{"formula": "adlayer of dmbd on Ru(0001)", "case": "1.59 nm² cell, dmbd: 2,3-dimethylbutadiene", "xc": "r2SCAN+rVV10//rev-vdW-DF2", "remark": "not checked against measurements", "adsorption energy per adsorbate averaged over the adlayer, 0.6 per square nanometre, negative if bound [eV]": -2.98, "adsorption energy per adsorbate averaged over the adlayer, 1.3 per square nanometre, negative if bound [eV]": -2.87, "adsorption energy per adsorbate averaged over the adlayer, 1.9 per square nanometre, negative if bound [eV]": -2.77, "adsorption energy per adsorbate averaged over the adlayer, 2.5 per square nanometre, negative if bound [eV]": -2.64}